Q: What does PBEsol ΔSCF on r²SCAN+rVV10 geometries give for a surface Zn atom (bonded to 3 O, and to O of the adsorbate; 1.4 Å below the adsorbate-free surface's top heavy atom) beside the adsorbed product of the step O-GaEt2* + H2O → O-GaEt(OH)* + C2H6 (earlier: GaEt3 binds at O-H and loses Et as C2H6) on hydroxyl-covered wurtzite-type ZnO(0001) bearing 5.6 bridge-bonded OH groups per square nanometer (adsorption density 0.92 nm⁻²) (remark: its lab check passed, but had no case like this; the slab has an unscreened polarization field; the slab's own field lowers the top's lines by roughly 0.2 eV against the substrate's; the product may have lower forms)?
A: The XPS chemical shift of Zn 2p3/2 from the substrate component is -0.10 eV.

Task: estimate the r²SCAN with semicore states result for an O atom (bonded to 1 In, 1 Ga and 2 Zn at 1.91 to 2.15 Å) (the lower in coupling of 2 such) in amorphous In-Ga-Zn oxide (In:Ga:Zn = 1:1:2) (defect-free, quenched sample 4) (remark: such values missed their lab check; a learned potential made the glass).
Answer: C_Q(¹⁷O) -3.03 MHz

Q: What does PBE0-D3(BJ)//ωB97X-D3(BJ) give for the gas-phase dissociative electron attachment e⁻ + SiF(OEt) → SiF + OEt⁻ (remark: not checked against measurements)?
A: The 0 K thermochemical limit for the reaction is 3.25 eV.

Q: What does r²SCAN-D4//ωB97X-D3(BJ) give for the gas-phase dissociation Ga(CH2Ph)Cl2 → GaCl2 + CH2Ph (remark: not checked against measurements)?
A: The bond cleavage energy at 0 K is 2.40 eV.

Task: estimate the HSE result for the Al–vacancy complex (Al$_{\mathrm{Hf}}$–V$_{\mathrm{O}}$) in m-hafnium(IV) oxide (ground-state configuration in each charge state) (remark: its two charges lie on unlike sites or axes; not checked against measurements).
Answer: (0/-1) level relative to the valence band maximum 4.58 eV, pressure coefficient of ε(0/-1) − E$_{V}$ -9 meV/GPa and pressure coefficient of E$_{C}$ − ε(0/-1) 9 meV/GPa

Task: estimate the HSE06 ΔSCF on r²SCAN geometries result for an O atom (neighbours Ga at 1.90 Å (which has 4 O), Ga at 1.93 Å (4 O), Ga at 1.99 Å (4 O); 2.31 Å from the defect) at an O vacancy holding one H (charge +1; as H on metal; the missing O was bonded to 3 Ga; nearest metals Ga at 1.7 Å, Ga at 2.0 Å, Ga at 2.0 Å, Ga at 2.9 Å and Ga at 3.1 Å) in amorphous Ga$_{2}$O$_{3}$ (remark: not checked against measurements; a learned potential made the glass; without the cell's charged background, about 0.2 eV higher per unit of positive charge).
Answer: E$_{B}$(O 1s) − ⟨E$_{B}$(O 1s, defect-free film)⟩ 1.24 eV

Task: estimate the vdW-DF2 result for In(CH3)3/Ta(110) (clean surface) (coverage 0.81 per nm², reacted: split into InCH3 (on Ta) and 2 × CH3 (on Ta), 2 In-C bonds opened) (remark: the same calculation in r2SCAN+rVV10 missed its lab check; other products may be lower).
Answer: reactive adsorption energy from the gas (negative if exothermic) -2.92 eV

Task: estimate the r²SCAN result for an In atom (with a share of the trapped electrons; neighbours O at 2.11, 2.23, 2.27 and 2.46 Å; nearest metal Ga at 2.66 Å; 4.24 Å from the defect) at interstitial H (charge -1; as a hydroxyl; nearest metals Ga at 2.4 Å, Ga at 2.5 Å, Ga at 2.9 Å, In at 3.1 Å and Ga at 3.3 Å) in amorphous mixed oxide of indium, gallium and zinc in the atomic proportions 1:4:1 (remark: a learned potential made the glass; metals trap two of the electrons, and in HSE06 such forms are almost never as stable as charge +1).
Answer: s-electron gain inside the atomic sphere vs. the same atom with no defect 0.19

Task: estimate the DD-PBE0 on HSE06 geometries result for the N–N complex (N$_{\mathrm{O}}$–N$_{\mathrm{O}}$) in alpha-aluminum(III) oxide (charge -1, spin 1/2, about C1 symmetry, nucleus: Al with 5 O at 1.87 to 1.98 Å and 1 N at 1.88 Å, 1.88 Å from the atom with the most spin).
Answer: ²⁷Al C$_{Q}$ -6.42 MHz and Voronoi spin population of the atom 0.004 electrons

Q: What does transition-state theory on r²SCAN+rVV10 give for the reaction O-[C5H13O2Si]* + Hf(MeCp)2Me(OMe) → O-Hf(MeCp)2(OMe)* + [C5H13O2Si]Me (Hf(MeCp)2Me(OMe) = methoxo(methyl)bis(methylcyclopentadienyl)hafnium) at a full inhibitor layer of trimethoxy(propyl)silane (bound by Si(nPr)(OMe)3 + H* → SiC5H13O2* + CH4O; 2.8 per nm²), less one molecule per cell, on amorphous SiO$_{2}$ with 4.1 OH/nm² (1.45 nm² periodic slab, gas held at 10 Pa) (remark: not checked against measurements; a spectator ligand has slipped on or left its metal; an unconfirmed saddle; one patch of a glass that a learned potential made; the separated products may be too high; the slab has a lower form; with estimated vibrations)?
A: The log10 of the net rate per site in s⁻¹ at 150 °C, ignoring competing reactions is -22.2, the log10 of the net rate per site in s⁻¹ at 250 °C, ignoring competing reactions is -18.6 and the log10 of the net rate per site in s⁻¹ at 350 °C, ignoring competing reactions is -16.0.

Q: What does PBEsol (partly with r²SCAN force constants) + T-matrix and Boltzmann transport give for a substitutional Se impurity at the C site (Se$_{\mathrm{C}}$) in 4H-carborundum (4H structure, h site of the C sublattice, defect charge +2, scattering by free carriers omitted, mean over directions) (remark: the same calculation in r2SCAN missed its lab check on dopants that give free carriers; the defect's scattering is probably a little low)?
A: The defect concentration giving Δκ$_{L}$/κ$_{L}$,0 = −10% at 300 K is 1.8e+18 cm⁻³ and the defect concentration giving Δκ$_{L}$/κ$_{L}$,0 = −50% at 300 K is 4.8e+19 cm⁻³.

Q: What does r²SCAN+rVV10 give for a Cl atom (bonded to Si of the surface) of reacted SiMe3Cl (split into C3H9Si (on Si) and Cl (on Si)) on bare NiSi(010), in the setting Pnma, whose b is the shortest axis (coverage 0.89 per nm²) (remark: the thin slab distorts; the surface is metastable, as it has a lower form; other products may be lower)?
A: The adsorbate–surface Cl–Si bond length is 2.11 Å and the vertical position with respect to the top non-H surface atom prior to adsorption is 2.0 Å.

Task: estimate the HSE result for near-interface oxygen vacancy in a-HfO$_{2}$/a-InGa$_{3}$Zn$_{2}$O$_{8}$ (5.0 Å from interface 2 in a-InGa$_{3}$Zn$_{2}$O$_{8}$, coordinated by 2 Ga and 1 In) (remark: one site in one model).
Answer: net spin polarization N↑ − N↓ in charge state 0 0.00 μ_B and d$_{min}$(Ga–Ga) across the vacancy, q = 0 2.51 Å

Task: estimate the transition-state theory on r²SCAN+rVV10 result for the reaction Si-Si + H2O → Si-OH + H-Si of one molecule with one Si-Si bond in a-Si:H supercell of composition H$_{12}$Si$_{108}$ (hydrogen atomic fraction 10%) (at one 2.43 Å bond picked for a low transition state and for a low product, with the attacked Si bonded to 4 Si, and the leaving Si to 4 Si at angles of 62°, 91° and 119° to the bond) (remark: not checked against measurements; a learned potential made the glass; some cells of the glass have a lower form; the highest of 2 saddles; no tunnelling or back reaction).
Answer: common logarithm of the rate per bond in s⁻¹ at sorption equilibrium with 1 bar of gas at 400 °C -0.3 and common logarithm of the rate per bond in s⁻¹ at sorption equilibrium with 1 bar of gas at 900 °C 2.1

Q: What does DFT-LDA give for zinc-blende-type ZnO alloyed with Cd at a cation fraction of 16.7% (fully relaxed Zn$_{40}$Cd$_{8}$O$_{48}$ supercell, one special quasi-random structure) (remark: not checked against measurements)?
A: The a-axis length is 4.569 Å.

Q: What does RPBE give for interstitial N in Al2Ti (space group Cmmm) (with the a axis shorter than b) (remark: not checked against measurements)?
A: The formation energy relative to the most stable N site in the extreme Al-rich limit, where a native defect has zero formation energy is 0.00 eV, the formation energy relative to the most stable N site in the extreme Ti-rich limit, where a native defect has zero formation energy is 0.00 eV and the formation energy above that of the most favorable N site, for chemical potentials at the middle of their allowed range is 0.00 eV.

Q: What does optB86b-vdW on r²SCAN geometries give for a substitutional Al impurity at the N site (Al$_{\mathrm{N}}$) in trigonal divanadium nitride (V$_{2}$N) (space group P-31m, trigonal) (most stable of the symmetry-inequivalent sites, chemical-potential limits from the pure elements or the onset of spontaneous vacancies, other compounds neglected) (remark: not checked against measurements)?
A: The Al impurity formation energy in the V-rich limit, referenced to bulk Al is 3.93 eV and the Al impurity formation energy in the N-rich limit, referenced to bulk Al is 7.22 eV.

Task: estimate the rev-vdW-DF2 result for SiF on Mo(111) (remark: this method missed its lab check; some starts fell apart, so it may be short-lived).
Answer: reaction energy to form it from the gases HF, SiH$_{4}$ and H$_{2}$ -2.88 eV

Q: What does rev-vdW-DF2//r²SCAN+rVV10 give for the reaction Si-H* + HfCp2Me2 → Si-Me* + HfH(C5H5)2Me (HfCp2Me2 = bis(cyclopentadienyl)dimethylhafnium) on Si(100)-(2×1) with two H per dimer, one on each dimer atom (1.18 nm² surface unit cell) (remark: not checked against measurements)?
A: The energy change of reaction from isolated reactants to adsorbed products is -0.65 eV, the reaction energy between isolated reactants and isolated products is -0.18 eV and the desorption energy of the gaseous by-product is 0.47 eV.

Task: estimate the LAK result for interstitial O in a stack of orthorhombic Hf0.5Zr0.5O2 between TiN(111) electrodes (6.7 Å from the electrode's outer plane at interface 1, in the orthorhombic Hf0.5Zr0.5O2, 6.3×10¹³ per cm²) (remark: one site in one model; the defect moves or rebonds away from this site).
Answer: number of electrons transferred from the defect to the electrode (Bader) -0.55 and Bader partial charge of O -1.37 e

Q: What does r²SCAN-D4/SMD//B3LYP-D4 give for the aqueous cleavage of the Si-H bond of SiHF2-H by water (3 further explicit waters, in pure water, an alternative to the lowest path found, associative path) (remark: this method missed its lab check; rough, as a constrained structure stands in for a saddle)?
A: The ΔG‡ at 25 °C (maximum rise in G from the reactants or any prior minimum) is 44.5 kJ/mol.

Q: What does ωB97M-V/SMD//B3LYP-D4 give for the aqueous oxidation of the Ge-Si bond of GeH3-SiH3 (a cluster model of SiGe) by H2O2 (3 further explicit waters, etchant at 1 mol/L, multistep oxidation) (remark: this method missed its lab check; the change with temperature is unreliable; ωB97M-V's barriers for Ge and SiGe are far above those from measured etch rates)?
A: The ΔG‡ at 80 °C (maximum rise in G from the reactants or any prior minimum) is 148.0 kJ/mol and the common logarithm of the transition-state theory (TST) rate per bond per second in 1 molar etchant at 80 °C is -9.0.

Task: estimate the r²SCAN ΔSCF on HSE06 geometries result for a Si atom (bonded to 4 O at 1.59 to 1.78 Å; 1.7 Å from the defect's centre; 4.7 Å into the amorphous Si4O5N2 from the interface) at an N vacancy (charge +1; 3.7 Å into the amorphous Si4O5N2 from the interface) in a stack of Si$_{4}$O$_{5}$N$_{2}$/Si(001) (remark: atoms' shifts narrowly missed their lab check; one small model of the interface; atoms move off their sites; the frozen core made Si's shifts 12% too large in test molecules; includes this model's interface dipole).
Answer: Si 2p BE shift (zero at the mean line inside defect-free Si) 5.86 eV

Q: What does scalar-relativistic PBE0 give for an isolated neutral O–Rb atom pair (zero of energy at infinitely separated atoms, lowest electronic state obtained) (remark: not checked against measurements)?
A: The interatomic potential at 1.6 Å is 0.491 eV, the interatomic potential at 1.8 Å is -1.616 eV and the interatomic potential at 2 Å is -2.557 eV.

Q: What does r²SCAN+rVV10 give for an m-ZrO$_{2}$ (011) slab in vacuum (P21/c, 8 cation layers) (bare slab subjected to a biaxial strain of +1.5%) (remark: this method missed its lab check)?
A: The interlayer relaxation between cation layers 1 and 2 relative to the bulk (numbered from the surface, averaged over both faces) is -19.5 %, the interlayer relaxation between cation layers 2 and 3 relative to the bulk (numbered from the surface, averaged over both faces) is 7.3 %, the interlayer relaxation between cation layers 3 and 4 relative to the bulk (numbered from the surface, averaged over both faces) is -4.1 % and the interlayer relaxation between cation layers 4 and 5 relative to the bulk (numbered from the surface, averaged over both faces) is 2.3 %.

Q: What does HSE06 ΔSCF on r²SCAN geometries give for the O atom (of those within 4 Å) whose 1s level changes most at an O vacancy (charge +2) in amorphous In-Zn-O with In:Zn = 1:1 (remark: not checked against measurements; a learned potential made the glass; without the cell's charged background, about 0.2 eV higher per unit of positive charge; some sites aren't minima in HSE06; some sites include a lasting rearrangement of the glass)?
A: The average O 1s chemical shift from the mean oxygen binding energy in the defect-free film (16 sites) is 0.30 eV, the O 1s core-level binding energy shift relative to the O average in the defect-free film (minimum over 16 sites) is -0.70 eV, the XPS binding-energy shift of O 1s from the oxygen average in the defect-free film (highest value among 16 sites) is 1.30 eV, the O 1s core-level shift (CLS) from the mean O 1s binding energy of the defect-free film, averaged over the 6 sites with 2 In and 2 Zn nearest neighbours is 0.37 eV and the O 1s core-level shift (CLS) from the mean O 1s binding energy of the defect-free film, averaged over the 4 sites with 3 In and 1 Zn nearest neighbours is 0.39 eV.

Q: What does r²SCAN on HSE06 geometries give for the N–H complex (N$_{\mathrm{C}}$–H$_{\mathrm{i}}$) in diamond (carbon) (charge +1, spin 1/2, about C3v symmetry, nucleus: C with 4 C at 1.48 to 1.55 Å, 1.48 Å from the atom with the most spin, mean of 3 alike)?
A: The Voronoi spin population of the atom is 0.002 electrons.

Task: estimate the LAK + Boltzmann transport with a constant mean free path result for hexagonal YPt$_{2}$In (space group P6$_{3}$/mmc, hexagonal) (crystal structure from r2SCAN) (remark: not checked against measurements).
Answer: three-axis-averaged transverse orbital Δρ/ρ(0) at Bℓ = 100 T nm (ℓ the mean free path) 1.2 %, three-axis-averaged transverse orbital Δρ/ρ(0) at Bℓ = 1000 T nm (ℓ the mean free path) 35 %, longitudinal orbital MR (three-axis average, field × mean free path = 100 T nm) 0.61 % and longitudinal orbital MR (three-axis average, field × mean free path = 1000 T nm) 15 %

Q: What does optB88-vdW//rev-vdW-DF2 give for scission of surface-bound CH$_{3}$C(O)NC into surface-bound CH$_{3}$CO and CN on Cu(111) (remark: the same calculation in rev-vdW-DF2 missed its lab check)?
A: The transition-state energy relative to the adsorbed reactant is 1.15 eV.

Q: What does PBE0-D3(BJ)/SMD//B3LYP-D4 give for the aqueous transformation of the reactants HCl and Al(OH)$_{2}$(OAlF(OH)(H$_{2}$O))(H$_{2}$O) into the products AlFCl(OH)(H$_{2}$O) and Al(OH)$_{3}$(H$_{2}$O) (pure water as a continuum only, non-dissociated solutes at 1 mol/L) (remark: checked against only a few measurements)?
A: The reaction free energy at 25 °C is 4.4 kJ/mol.

Q: What does ωB97X-D3(BJ) give for gaseous TaCl5(PH3)⁻ (doublet, anion of: pentachloro(phosphine)tantalum)?
A: The largest angle subtended at Ta by Cl and P is 174 degrees.

Task: estimate the LAK ΔSCF on r²SCAN geometries result for an O atom (neighbours Zn at 1.88 Å (which has 3 O), Zn at 2.05 Å (4 O), Zn at 2.06 Å (4 O), In at 2.19 Å (6 O); 3.36 Å from the defect) at an O vacancy holding one H (charge +1; as H on metal; the missing O was bonded to 1 In and 3 Zn; nearest metals Zn at 1.9 Å, Zn at 1.9 Å, Zn at 2.5 Å, In at 2.7 Å and In at 3.3 Å) in amorphous In-Zn oxide (In:Zn = 1:3) (remark: not checked against measurements; a learned potential made the glass; the structure isn't a minimum in HSE06; without the cell's charged background, about 0.2 eV higher per unit of positive charge).
Answer: E$_{B}$(O 1s) − ⟨E$_{B}$(O 1s, defect-free film)⟩ 0.58 eV